First-principles data

We ran PBEsol on MgAlIn2 [I-4m2] and found that its bulk modulus is 50 GPa.
When Na2AgCuTe2 [P-6m2] is calculated with PET-MAD-S 1.6+D3(BJ) (machine-learned potential), the bulk modulus is 35 GPa.
We ran EAM (force field) on hexagonal Ti₃Co₂Ag₃ [P6̄2m] and found that its bulk modulus is 119 GPa.
We ran PET-OMAD-S+D3(BJ) (machine-learned potential) on monoclinic SnSi₂Ge₃N₈ [Pm] and found that its bulk modulus is 154 GPa.
We ran PBEsol on orthorhombic ScIn₂AlN₄ [Cmmm] and found that its bulk modulus is 203 GPa.
When monoclinic ZnAl₂ZrN₄ [Pm] is calculated with PET-MAD-S 1.6+D3(BJ) (machine-learned potential), the bulk modulus is 181 GPa.
When trigonal NaLiNb₂S₄ [P3̄m1] is calculated with optB88-vdW, the bulk modulus is 84 GPa.
We ran PBEsol on monoclinic Na₂MgSnTe₄ [P2/m] and found that its bulk modulus is 32 GPa.